Q: What does HSE06 on r²SCAN geometries give for an O atom (bonded to 3 In and 1 Zn; 3.77 Å from the defect) at an O vacancy holding one H (charge +1; as H on metal; the missing O was bonded to 2 Ga and 1 Zn; nearest metals Ga at 1.8 Å, Ga at 2.0 Å, Zn at 2.7 Å, Zn at 2.9 Å and Zn at 3.2 Å) in amorphous InGaZnO4 (cooled at 3 K/ps) (remark: such values missed their lab check; a learned potential made the glass; the sign means little, as η is near 1)?
A: The ¹⁷O NMR quadrupolar coupling parameter C_Q is 2.47 MHz.